compound & symmetry & theory & remark & result \\
\hline
CaBiSbO6 & P312 & DFT (LDA) & doubtful & directional harmonic mean hole mass ⟨1/m$_h$*⟩⁻¹ 3.111 m₀ \\
AlGa$_3$Se$_6$ & Cm & DFT-PBEsol & - & directional harmonic mean hole mass ⟨1/m$_h$*⟩⁻¹ 0.415 m₀; mixing energy relative to Ga$_2$Se$_3$ and Al$_2$Se$_3$ in the I41md structure 1.201 meV atom⁻¹ \\
FrNa$_2$P & Pmmn & r2SCAN+D4 & - & directional harmonic mean hole mass ⟨1/m$_h$*⟩⁻¹ 1.220 m₀ \\
Cs$_2$Na$_2$LiBr$_5$ & C2/m & WC & doubtful & directional harmonic mean hole mass ⟨1/m$_h$*⟩⁻¹ 1.964 m₀ \\